Computed values

When antisite Sr on the Zn sublattice (SrZn) in Sr2ZnS3 (Pnma, orthorhombic) is calculated with r²SCAN with HSE06 band edges, the ε(0/+) − E_v is 0.33 eV and the E_c − ε(0/+) is 3.05 eV.

When the rock-salt cadmium monoxide(100) surface (outermost layer CdO, subsurface CdO) is calculated with DFT-r2SCAN, the mean of the two principal surface stresses (tension positive) is 3.1 N/m.

When S on In's site in MgIn2S4 (Fd-3m) is calculated with r²SCAN with HSE06 band edges (remark: further charges may be stable), the ε(0/+) − E_v is 1.27 eV, the E_c − ε(0/+) is 1.48 eV, the ε(-/0) − E_v is 1.84 eV, the E_c − ε(-/0) is 0.91 eV, the ε(3-/-) − E_v is 2.26 eV and the E_c − ε(3-/-) is 0.49 eV.

When a random alloy of HfN0.233C0.767 (Fm-3m) is calculated with DFT-r2SCAN, the heat of mixing is -62.3 meV/atom, the regular-solution interaction parameter is -0.697 eV per shared site, the D_calc is 12.89 g/cc and the relative excess volume V^E/V_Vegard is 0.2 %.

We ran DFT-r2SCAN on the ScSe2(20-1) surface (C2/m, monoclinic) (outermost layer Se, subsurface ScSe) and found that its mean of the two principal surface stresses (tension positive) is 0.2 N/m.

We ran DFT-HSE06 on the orthorhombic Cu2MnGeS4(120) surface (outermost layer CuS, subsurface MnS and S, from the bulk band edges) and found that its CBM depth below vacuum is 3.65 eV.

We ran r²SCAN+rVV10 with HSE06 band edges on interstitial O in SbPO4 (P21/m) and found that its ε(0/2+) − E_v is 0.69 eV, its E_c − ε(0/2+) is 4.77 eV, its ε(-/0) − E_v is 2.35 eV and its E_c − ε(-/0) is 3.11 eV.

We ran DFT-r2SCAN on a neutral Y monovacancy (VY) in Y2Mo3Si4 (P21/c, monoclinic) (μ_Y at the Y-rich limit) and found that its E_f (unrelaxed) is 4.02 eV and its ΔM_tot is 0.0 Bohr magnetons.